DFT results

* a-InGaZnO4 (cooling rate 270 K/ps), Zn atom (bonded to 4 O; 3.88 Å from the defect) at an O vacancy (charge +2; the missing O was bonded to 2 In and 1 Ga; nearest metals Ga at 1.9 Å, In at 2.4 Å, In at 2.6 Å, Ga at 3.5 Å and Ga at 3.5 Å): HSE06 on r2SCAN geometries (remark: such values missed their lab check; a learned potential made the glass) ⁶⁷Zn C_Q -13.1 MHz